HSE06 ΔSCF on r²SCAN geometries run on zinc-blende SiGe in F-43m, interstitial F, an ordered alloy, charge +1, atom: F with 1 Si at 1.69 Å and 1 Ge at 1.97 Å, part of the defect (remark: such values missed their lab check, which had only other elements; metastable, as the same atoms form a lower defect; one k-point can split like atoms by about 0.3 eV) finished: F 1s core-level shift with respect to the fluorine interstitial in the -1 charge state = 3.54 eV
PBE0-D4//rev-vdW-DF2 run on sublimation 1/2 Mg2(thd)2(dmamp)2(s) → MgC17H33NO3(g), molecular solid crystallizing in P-1, primitive cell containing 1 formula unit (remark: the same calculation in rev-vdW-DF2 missed its lab check on differences between like compounds) finished: static sublimation energy without vibrational contributions = 192.7 kJ/mol, sublimation enthalpy at 298 K, estimated as the static lattice energy magnitude minus 2RT = 187.7 kJ/mol
RPBE//r²SCAN+rVV10 run on amorphous SiO2 with 4.1 OH per nm², etch step (*O)3Si(OH) + HF(g) → (*O)2SiF(OH) + *OH (HF breaking the Si-O back bond, with a neighbouring group of the surface as the proton's relay), at a site where one Si atom starts bonded to O at 1.59, O at 1.61, O at 1.64, O at 1.65 Å, 1.45 nm² cell (remark: not checked against measurements; one patch of a glass that a learned potential made; one site of one small amorphous model; the surface is metastable, as it has a lower form) finished: reactant adsorption energy before reaction (negative means binding) = -0.46 eV, energy of reaction, separated reactants to product = -1.31 eV, reaction energy relative to the separated reactants, at the most favorable site found = -1.25 eV
RPBE run on Al_Ni substitution at the Σ3 (112)[1-10] STGB in CsCl-type NiAl, boundary loaded with 1.24 solute atoms per nm² (remark: not checked against measurements) finished: segregation energy relative to the equivalent site in bulk NiAl (negative if bound), most stable site = -0.45 eV
r2SCAN meta-GGA run on am-Ga2O3, O atom (bonded to 3 Ga; 3.98 Å from the defect) at an O vacancy holding one H (charge +1; as H on metal; the missing O was bonded to 3 Ga; nearest metals Ga at 1.7 Å, Ga at 2.0 Å, Ga at 2.0 Å, Ga at 2.9 Å and Ga at 3.1 Å) (remark: not checked against measurements; a learned potential made the glass; without the cell's charged background, about 0.2 eV higher per unit of positive charge; with the core hole its sign may differ) finished: initial-state ΔBE(O 1s) vs. the O mean in the defect-free film = 0.22 eV, O 1s BE shift (initial state only, same atom, defective minus pristine) = 0.06 eV
RPBE//PBE0-D3(BJ) run on gas-phase reaction AlH(CH3)F → Al(CH2)F + H2 (remark: the same calculation in ωB97M-V missed its lab check on main-group barriers) finished: activation enthalpy at 298 K (one step) = 283.6 kJ/mol
CCSD(T)//ωB97X-D3(BJ) run on H-loss channel forming SiI⁻ in DEA to gaseous SiHI (remark: not checked against measurements) finished: thermochemical threshold E_th(0 K) = 1.52 eV
ωB97X-D3(BJ) run on gaseous LaI3⁺, doublet, rearranged, cation of: lanthanum triiodide finished: shortest lanthanum–iodine distance = 2.813 Å
B2GP-PLYP-D3(BJ)//ωB97X-D3(BJ) run on gas-phase dissociative ionization e⁻ + SiMe(SH) → Si(SH) + CH3⁺ + 2 e⁻ (remark: not checked against measurements) finished: thermochemical threshold E_th(0 K) = 12.77 eV
ωB97M-V//ωB97X-D3(BJ) run on gaseous TaH2⁻, triplet, anion of: tantalum dihydride (remark: a ground state's spin is unsure) finished: electronic energy of the S = 2 state relative to the S = 1 state = 0.11 eV
transition-state theory on HSE06-D3(BJ)//r²SCAN+rVV10 run on a-HfO2 (6.7 OH/nm²), reaction O-H* + HfCp2Me2 → O-Hf(C5H5)2Me* + CH4 (HfCp2Me2 = bis(cyclopentadienyl)dimethylhafnium) at a full inhibitor layer of bis(dimethylamino)dimethylsilane (bound by SiMe2(NMe2)2 + H* → SiC4H12N* + C2H7N; 1.7 per nm²), at a gas pressure of 10 Pa, in a 1.19 nm² simulation cell (remark: not checked against measurements; one patch of a glass that a learned potential made; with estimated vibrations) finished: k_B T² d ln k/dT for the reaction from the adsorbed state at 250 °C = 2.03 eV, decadic logarithm of the rate coefficient in s⁻¹ for reaction out of the adsorbed state at 250 °C = -8.3, common logarithm of the rate coefficient for the reverse process (per second) at 250 °C = -7.7, log10 γ (γ = reaction probability per collision) at 250 °C = -20.0
r²SCAN ΔSCF on r²SCAN+rVV10 geometries run on OH-covered 4H-SiC (0001) face (one OH per topmost silicon atom), Cl atom (bonded to Al; accepting an H bond from O; one of 3 alike) of intact adsorbed AlCl3, surface coverage 1.02 nm⁻² (remark: its lab check passed, but had no case like this; an idealized termination) finished: BE(Cl 2p3/2) relative to E_vac of the surface prior to adsorption (single-line experimental calibration) = 202.81 eV
r2SCAN meta-GGA run on indium zinc oxide (amorphous, 1 In per 1 Zn), O atom (neighbours In at 2.03 Å (which has 5 O), In at 2.07 Å (6 O), In at 2.14 Å (6 O); 3.11 Å from the defect) at an O vacancy holding one H (charge +1; as H on metal; the missing O was bonded to 3 In and 1 Zn; nearest metals In at 2.0 Å, In at 2.3 Å, In at 2.5 Å, Zn at 2.6 Å and Zn at 2.6 Å) (remark: not checked against measurements; a learned potential made the glass; without the cell's charged background, about 0.2 eV higher per unit of positive charge; with the core hole its sign may differ) finished: initial-state ΔBE(O 1s) vs. the O mean in the defect-free film = -0.34 eV, O 1s BE shift (initial state only, same atom, defective minus pristine) = -0.46 eV
spin-polarized r²SCAN+rVV10 on geometries relaxed without spin run on zero-bias junction of FE Hf0.5Zr0.5O2(001) (Pca2_1) with O-terminated IrO2(100) on both sides, 8 cation planes thick, ordered alloy, rutile IrO2 strained to fit the film, abrupt single-domain model, polarization counted from cubic fluorite, polarized from bottom to top, with one O vacancy in the outermost layer at the bottom interface, one per 79 Å², neutral cell (remark: not checked against measurements; includes a change in the film far from the defect; the film became distorted at an interface) finished: uncorrected E_form per vacancy with μ set by O2 at 0 K = 2.31 eV
B2GP-PLYP-D3(BJ)//ωB97X-D3(BJ) run on gaseous ReO2F2, name: difluorodioxorhenium (remark: not checked against measurements) finished: vertical ionisation energy (VIE) = 9.81 eV, adiabatic ionization energy = 9.04 eV, electron affinity (vertical) = 1.91 eV, AEA = 2.61 eV, E(neutral) − E(anion) at the anion's equilibrium geometry = 3.46 eV
r²SCAN+rVV10 run on a-TiO2 (4.1 OH/nm²), reaction O-[C3H9Si]* + MoO2Cl2 → O-MoOCl2(O[C3H9Si])* at a full inhibitor layer of (dimethylamino)trimethylsilane (bound by SiMe3(NMe2) + H* → SiC3H9* + C2H7N; 3.4 per nm²), A = 1.46 nm² per cell (remark: one patch of a glass that a learned potential made) finished: TS Si···O distance, shorter reacting contact = 1.86 Å, transition-state Si-O distance of the reacting pairs, longer of the two = 2.05 Å, Mo–O distance between the reacting atoms in the transition state = 2.10 Å